DFT results

Formula, System, Functional, Remark, Ir 4f7/2 core-level binding energy relative to E_F (calibrated against one experimental peak) [eV], Ir 4f7/2 binding energy shift relative to the substrate peak [eV]
bare Ir(111), "surface Ir atom (bonded to 9 Ir, and to N of the adsorbate; 0.2 Å above the adsorbate-free surface's top heavy atom; one of 2 alike) beside intact adsorbed Hf(NMe2)4, coverage 0.98 per nm²", PBEsol ΔSCF on r2SCAN+rVV10 geometries, "its lab check passed, but had no case like this", 60.69, -0.12